Calculated properties

HSE12s predicts that cubic BaSrMnTeO₆ in F4̄3m, no. 216 (remark: not the ground state) has a computed band gap E_g of 3.12 eV.